DFT results

At the r2SCAN+rVV10 level, Au(111) (Fm-3m)/AlTi4N3(0001) (P63/mmc) shows a work of separation of 4.79 J/m², a shortest distance across of 2.77 Å and a contact potential of 0.254 eV.